Simulation summary

* Si(100)-(2×1) with a monolayer of hydrogen (one H on every dimerized Si), reaction Si-H* + SiH2(NMe2)2 → Si-SiH2(NMe2)* + HNMe2 (ligand exchange on a hydrogen-ended surface), periodic cell with a 1.18 nm² cross section: r2SCAN+rVV10 length of the new Si-Si bond in the product 2.34 Å